First-principles data

Within r2SCAN+U, PuZn3Cs2F12 (No. 12) is found to have an average Bader volume of Cs of 37.7 Å3, an average Bader volume of Zn of 8.6 Å3, an average Bader volume of Pu of 16.4 Å3 and an average Bader volume of F of 15.4 Å3.

Al4GaIr3La2 (No. 115) was studied in DFT-r2SCAN, where its average Bader volume of La equals 21.0 Å3, its average Bader volume of Ir equals 32.7 Å3, its average Bader volume of Ga equals 20.9 Å3 and its average Bader volume of Al equals 7.7 Å3.

Sn3Ti4Hf2C3 (No. 15) was studied in DFT-r2SCAN, where its average Bader volume of Hf equals 13.4 Å3, its average Bader volume of Ti equals 10.0 Å3, its average Bader volume of Sn equals 26.5 Å3 and its average Bader volume of C equals 14.1 Å3.

Within DFT-r2SCAN, Bi2PdMg6 (No. 189) is found to have an average Bader volume of Mg of 8.1 Å3, an average Bader volume of Pd of 53.0 Å3 and an average Bader volume of Bi of 52.8 Å3.

SnPu3Na3S8 (No. 166) was studied in DFT-r2SCAN, where its average Bader volume of Na equals 9.5 Å3, its average Bader volume of Pu equals 20.6 Å3, its average Bader volume of Sn equals 15.3 Å3 and its average Bader volume of S equals 32.8 Å3.

Within DFT-r2SCAN, TlTi2(PO4)3 (R-3c) is found to have an average Bader volume of Tl of 28.8 Å3, an average Bader volume of Ti of 6.8 Å3, an average Bader volume of P of 2.7 Å3 and an average Bader volume of O of 15.4 Å3.

Within r2SCAN+rVV10, Cs5SbO (No. 71) is found to have an average Bader volume of Cs of 40.4 Å3, an average Bader volume of Sb of 71.1 Å3 and an average Bader volume of O of 18.6 Å3.

Within r2SCAN+rVV10, TiSeS (P21/m) is found to have an average Bader volume of Ti of 9.1 Å3, an average Bader volume of Se of 27.8 Å3 and an average Bader volume of S of 25.6 Å3.

Within DFT-r2SCAN, Bi2Ni4Ti3Sb2 (No. 121) is found to have an average Bader volume of Ti of 11.1 Å3, an average Bader volume of Ni of 16.3 Å3, an average Bader volume of Bi of 29.1 Å3 and an average Bader volume of Sb of 25.8 Å3.

Within DFT-r2SCAN, NiCoB (No. 43) is found to have an average Bader volume of Co of 9.8 Å3, an average Bader volume of Ni of 10.6 Å3 and an average Bader volume of B of 7.2 Å3.

Ag3IrY4 (No. 123) was studied in DFT-r2SCAN, where its average Bader volume of Y equals 16.2 Å3, its average Bader volume of Ir equals 29.5 Å3 and its average Bader volume of Ag equals 29.3 Å3.

CsLiSi2O5 (P21) was studied in DFT-r2SCAN, where its average Bader volume of Cs equals 32.6 Å3, its average Bader volume of Li equals 3.2 Å3, its average Bader volume of Si equals 2.8 Å3 and its average Bader volume of O equals 17.4 Å3.